{"formula": "monoclinic Nb5Hf2N7", "sg": "C2/m", "xc": "DFT (r2SCAN)", "formation energy [eV atom⁻¹]": -1.36}
{"formula": "cubic Y2Mg3P4", "sg": "P-43m", "xc": "DFT (r2SCAN)", "formation energy [eV atom⁻¹]": -0.93}
{"formula": "rutile NbO2", "sg": "P42/mnm", "xc": "DFT (PBEsol)", "remark": "doubtful", "formation energy [eV atom⁻¹]": -2.62, "experiment": "formation enthalpy -797 kJ/mol, or -2.75 eV/atom (rutile type)"}
{"formula": "orthorhombic PdPbS2", "sg": "Imma", "xc": "PET-MAD-S 1.6 (machine-learned potential)", "formation energy [eV atom⁻¹]": -0.51}
{"formula": "Ta2Se8I", "sg": "I422", "xc": "TPSS", "remark": "doubtful: it includes the strain energy of another functional's geometry", "formation energy [eV atom⁻¹]": -0.56}
{"formula": "monoclinic WTa", "sg": "P2/m", "xc": "PET-OMAD-S (machine-learned potential)", "formation energy [eV atom⁻¹]": -0.03}
{"formula": "NbN", "sg": "Fm-3m", "xc": "DFT (PBE)", "remark": "doubtful: differences from other cells or methods may come from unequal k-meshes, smearings or other settings", "formation energy [eV atom⁻¹]": -0.98, "experiment": "NbN (hexagonal): formation enthalpy -56.8 kcal/mol"}
{"formula": "orthorhombic Co2Fe4Mn", "sg": "Fmm2", "xc": "DFT (LDA)", "remark": "doubtful: it includes the strain energy of another functional's geometry", "formation energy [eV atom⁻¹]": 0.11}
{"formula": "LaCuO3", "sg": "Pm-3m", "case": "started as Pm-3m", "xc": "DFT (r2SCAN)", "formation energy [eV atom⁻¹]": -2.28}
{"formula": "rhombohedral Al2InScO6", "sg": "R32", "case": "R32 ordered phase, 100% dissimilar pairs", "xc": "DFT (LDA)", "remark": "doubtful: it includes the strain energy of another functional's geometry", "formation energy [eV atom⁻¹]": -3.07}
{"formula": "rhombohedral Co7Mo3Nb2Al", "sg": "R3m", "xc": "SevenNet-l3i5 (machine-learned potential)", "formation energy [eV atom⁻¹]": -0.18}
{"formula": "Ti4Pt3NiGe4", "sg": "R3m", "xc": "MACE-MPA-0 (machine-learned potential)", "formation energy [eV atom⁻¹]": -0.79}
{"formula": "hexagonal In2SbI", "sg": "P63mc", "xc": "PET-OMat-S+D3(BJ) (machine-learned potential)", "formation energy [eV atom⁻¹]": -0.13}
{"formula": "SrCdAsCl", "sg": "Pmm2", "xc": "DFT (PBEsol)", "formation energy [eV atom⁻¹]": -1.06}
{"formula": "YCoGa5", "sg": "P4/mmm", "xc": "MACE-MPA-0 (machine-learned potential)", "formation energy [eV atom⁻¹]": -0.48}
{"formula": "cubic perovskite ZrPbO3", "case": "relaxed from Pm-3m", "xc": "DFT (PBEsol)", "formation energy [eV atom⁻¹]": -2.49}
{"formula": "rhombohedral ordered Lu2CTe0.5Se0.5", "sg": "R3m", "xc": "PET-OMAD-S (machine-learned potential)", "formation energy [eV atom⁻¹]": -0.48}
{"formula": "orthorhombic GeS", "xc": "LAK", "remark": "doubtful: it includes the strain energy of another functional's geometry", "formation energy [eV atom⁻¹]": -0.23, "experiment": "formation enthalpy -69 kJ/mol (298 K)"}
{"formula": "trigonal Al5ScN6", "sg": "P3m1", "xc": "PET-OMat-S (machine-learned potential)", "formation energy [eV atom⁻¹]": -1.45}
{"formula": "hexagonal SnTaS2", "sg": "P63/mmc", "xc": "DFT (PBE)", "formation energy [eV atom⁻¹]": -0.86}
{"formula": "hexagonal ordered TiCoGe0.5Si0.5", "sg": "P-6", "xc": "PET-OMat-S (machine-learned potential)", "formation energy [eV atom⁻¹]": -0.69}
{"formula": "tetragonal ZrHfPbBaO6", "sg": "I-4", "xc": "DFT (PBEsol)", "formation energy [eV atom⁻¹]": -2.97}
{"formula": "rhombohedral ordered GaSe0.5S0.5", "sg": "R3m", "xc": "PBE+D3(BJ)", "formation energy [eV atom⁻¹]": -0.63}
{"formula": "trigonal NiCoRuGe6", "sg": "P3m1", "xc": "DFT (PBEsol)", "formation energy [eV atom⁻¹]": -0.19}
{"formula": "tetragonal MoTiSr2O6", "sg": "I4/m", "xc": "DFT (PBE)", "formation energy [eV atom⁻¹]": -2.79}
{"formula": "rhombohedral Si2CGe", "sg": "R3m", "xc": "DFT (PBEsol)", "formation energy [eV atom⁻¹]": 0.34}
{"formula": "orthorhombic ordered Hf0.25Zr0.75O2", "sg": "Amm2", "xc": "MACE-MPA-0 (machine-learned potential)", "formation energy [eV atom⁻¹]": -3.54}
{"formula": "rhombohedral Ni4FeS8", "sg": "R-3m", "xc": "DFT (PBE)", "remark": "doubtful", "formation energy [eV atom⁻¹]": -0.24}
{"formula": "orthorhombic Zn3SeTe2", "sg": "Imm2", "xc": "DFT (LDA)", "remark": "doubtful: it includes the strain energy of another functional's geometry", "formation energy [eV atom⁻¹]": -0.44}
{"formula": "tetragonal HfAl2PbO6", "sg": "I-42m", "xc": "DFT (PBEsol)", "formation energy [eV atom⁻¹]": -2.61}
{"formula": "Cd2Hg2S3Se", "sg": "Pmm2", "xc": "PET-MAD-S 1.6+D3(BJ) (machine-learned potential)", "formation energy [eV atom⁻¹]": -0.54}
{"formula": "rhombohedral Zn2Sn3O5", "sg": "R-3m", "xc": "DFT (r2SCAN)", "remark": "doubtful: it includes the strain energy of another functional's geometry", "formation energy [eV atom⁻¹]": -0.93}